Calculated properties

crystal & case & functional & d(Si–Si) at the TS (bond formed) [Å] & d(C–Si) at the TS (bond formed) [Å] & d(Si–C) at the TS (bond cleaved) [Å] & lower bound on the TS imaginary frequency [cm-1] \\
\hline
stepped Si(001)-(2×1) with rebonded SB steps, H-terminated except at the reaction site & reaction SiH3CH3(g) → SiH3* + CH3* (dissociative adsorption) at two neighbouring rebonded atoms at a step's foot (bare Si and bare Si), 4.73 nm² cell & r2SCAN+rVV10 & 3.18 & 1.99 & 2.20 & 337 \\